crystal  case  theory  remark  energy relative to the wurtzite phase [meV per formula unit]
ZnS:Cd (4.17 cat%), layered hexagonal structure with the layers fixed flat  fully relaxed, single Zn₄₆Cd₂S₄₈ SQS  r2SCAN+rVV10  not checked against measurements  342.1